DFT results

Within r2SCAN+DMFT at 600 K, paramagnetic, La3Ti4O12 (lanthanum titanium oxide) [R-3c] (double counting: following, kelvin: 600) is found to have a DMFT bandgap Eg in the PM phase of 0.0 eV, a DMFT mass renormalization of 1.22, an electronic specific heat coefficient γ per formula unit from dynamical mean-field theory of 16.7 mJ/(mol K²) and a maximum persistent local moment μ_loc (one Cartesian component, paramagnetic DMFT) of 0.15 μB.